Task: estimate the PET-OMAD-S (machine-learned potential) result for MgZrCu4 (F-43m) (remark: without LO-TO splitting).
Answer: ω_max(Γ) 304 cm⁻¹

Q: What does rVV10 give for C12H8N2Te4 (P-1) (at 0.5 GPa) (remark: doubtful: the cell isn't fully relaxed)?
A: The near-Fermi-level density of states (DOS, window half-width ≈ 0.4 eV) is 0.102 states/eV per atom.

Q: What does SevenNet-0 (machine-learned potential) give for TaTi4W5 (P4/mmm)?
A: The VRH shear modulus G is 40.67 GPa, the VRH-averaged elastic modulus E is 114.8 GPa, the elastic modulus C11 is 282.2 GPa, the elastic modulus C12 is 176.9 GPa, the elastic modulus C13 is 185.1 GPa and the elastic modulus C33 is 270.7 GPa.

Task: estimate the optB88-vdW result for Pb3Nb2O8 (R-3m) (on the lattice of Ba3Nb2O8).
Answer: electron band mass 1.64 m0

Q: What does DFT (r2SCAN) give for orthorhombic WSnO4 (+2.4% shear strain between [010] and [001])?
A: The hole effective mass (harmonic mean over directions) is 1.827 m0, the E_strain is 1.644 meV per atom and the shear stress τ is 1.585 GPa.

Q: What does hybrid DFT (HSE06) give for BaYAlO4 (Imma)?
A: The computed E_g (direct) is 4.357 eV.

Task: estimate the hybrid DFT (HSE06) result for alpha-NbO2 (I41/a).
Answer: lowest optical phonon frequency at Γ (imaginary shown as negative) 75.56 cm⁻¹

Q: What does HSE06+D3(BJ) give for C6H18B3Cl6N3Ge3 (R3c)?
A: The computed bandgap energy is 6.12 eV.

Q: What does DFT (r2SCAN) give for InPSTe2 (Imm2) (at 2 GPa)?
A: The near-Fermi-level density of states (DOS, window half-width ≈ 0.2 eV) is 0.370 states/eV per atom.

Q: What does hybrid DFT (HSE06) give for Ga4AlInN6 (Cmmm)?
A: The computed bandgap energy is 1.39 eV.

Q: What does hybrid DFT (HSE06) give for In3Ga3N3PAs2 (P1) (at 4.5 GPa)?
A: The computed bandgap energy is 0.00 eV.

Q: What does r2SCAN+rVV10 give for InBiSe2 (R3m) (+1.5% uniaxial strain along [1-100])?
A: The mean atomic volume is 29.4 A^3/atom.

Q: What does PET-OMat-S (machine-learned potential) give for Ag7Au2 (I4/mmm)?
A: The elastic modulus C44 is 33.70 GPa, the VRH Poisson's ratio is 0.395, the longitudinal sound velocity v_l (polycrystalline) is 3.248 km/s, the shear sound speed (polycrystalline) is 1.355 km/s and the Debye temperature from elastic wave velocities is 174.7 K.

Q: What does SOGGA give for C10H4As2S2 (P2_1/c)?
A: The near-Fermi-level density of states (DOS, window half-width ≈ 0.4 eV) is 0.107 states/eV per atom.

Q: What does PET-MAD-S 1.6 (machine-learned potential) give for MgScCuZn (P-43m)?
A: The shear sound speed (polycrystalline) is 2.785 km/s and the Debye temperature from elastic wave velocities is 358.1 K.

Q: What does DFT (r2SCAN) give for NbNi7 (P-6m2) (remark: without LO-TO splitting)?
A: The ω_max(Γ) is 287 cm⁻¹.

Q: What does WC give for ordered Al2SiSe0.5S0.5 (C2)?
A: The mean atomic volume is 22.4 A^3/atom.

Q: What does DFT (r2SCAN) give for CuNbMo14 (Cmmm) (at 6 GPa)?
A: The computed bandgap energy is 0.00 eV.

Task: estimate the PET-MAD-S 1.6+D3(BJ) (machine-learned potential) result for ordered Hf0.5Zr0.5OSe (Pmm2).
Answer: mean atomic volume 19.7 A^3/atom

Task: estimate the DFT (r2SCAN) result for Sr4Hf3O10 (I4/mmm).
Answer: hole effective mass (harmonic mean over directions) 1.366 m0

Q: What does PET-OMAD-S (machine-learned potential) give for Tl2GeClBr3 (Immm)?
A: The E_form is -0.82 eV/atom.

Q: What does rev-vdW-DF2 give for anti-CdI2-type Ta2C?
A: The lowest optical phonon frequency at Γ (imaginary shown as negative) is 125.8 cm⁻¹.

Q: What does DFT (PBEsol) give for Ge5SnS5Se (P3m1) (-4.5% biaxial strain in the (10-10) plane, other dimensions held)?
A: The computed bandgap energy is 0.00 eV.

Task: estimate the PET-OMAD-S (machine-learned potential) result for LaAu3As2 (C2/m) (remark: without LO-TO splitting).
Answer: ω_max(Γ) 202 cm⁻¹